Computed values

compound, space group, case, lab value, method, remark, result
germanium(IV) sulfide, "P4₂/nmc, tetragonal", -, GeS2 (phase not stated): band gap = 3.4 eV, HSE06+D3(BJ), -, computed band gap 2.4 eV
Sn₄Se₅, "I4/m, tetragonal", using the Sn₄S₅ cell parameters, -, MACE-MPA-0 (machine-learned potential), without LO-TO splitting, highest zone-center phonon 155 cm-1
TiAgZnIn, "P4mm, tetragonal", -, -, HSE06 hybrid DFT, -, computed band gap 0.0 eV
In₇N₂P₄As, "R3m, rhombohedral", -, -, MACE-MPA-0 (machine-learned potential), -, shear modulus (Hill average) 26.29 GPa; Young's modulus (Hill average) 70.09 GPa; elastic constant C11 108.5 GPa; elastic constant C12 47.58 GPa; elastic constant C13 46.75 GPa; elastic constant C33 132.2 GPa
ZrNbAlC, "P6₃mc, hexagonal", -, -, DFT (PBEsol), -, density of states within about 0.2 eV of the Fermi level 0.328 states/eV per atom; shear modulus (Hill average) 108.0 GPa; Young's modulus (Hill average) 264.4 GPa; elastic constant C11 303.9 GPa; elastic constant C12 87.88 GPa; elastic constant C13 98.60 GPa
pyrite-type GeN₂, -, +1.5% (001) biaxial strain, -, r2SCAN+D3(BJ), without LO-TO splitting, highest zone-center phonon 973 cm-1
ZnAl₂B₆, "P6/mmm, hexagonal", -, -, HSE12s+SOC, -, volume 9 Å³/atom
ordered Ge₀.₅Si₀.₅O₂, "P222₁, orthorhombic", -, -, HSE06 hybrid DFT, -, computed band gap 6.6 eV
Sc2Hf2O7, Fd-3m, -, -, DFT (PBEsol), -, electron effective mass 0.64 m_e
Nb₃TiC₂Sn₂, "P3m1, trigonal", -, -, DFT (PBEsol), -, formation energy -0.6 eV/atom
Sn2MnTe4, C2/m, -, -, HISS, doubtful: it relaxed to a cell whose proportions differ from the given one's by over 8%, largest spin moment on one atom 4.741 μB
CrMn2Pt, P4/mmm, -, -, WC, "doubtful: the run may have ended in a false, metastable or unconverged electronic or spin state", magnetic moment 0.0 μB/atom
K₃Co₂BiO₆, "C2/m, monoclinic", -, -, r2SCAN meta-GGA, not the ground state, magnetic moment 0.5 μB/atom
TiZn₂Ge, "P4/mmm, tetragonal", -, -, DFT (PBEsol), -, bulk modulus 119 GPa
Sc2GaN3, P2/m, on the lattice of Sc2AlN3, -, DFT (PBEsol), -, computed band gap 0.5 eV
MgMo₂O₄, "Fd3̄m, cubic", -, -, DFT (PBEsol), -, density of states within about 0.4 eV of the Fermi level 0.474 states/eV per atom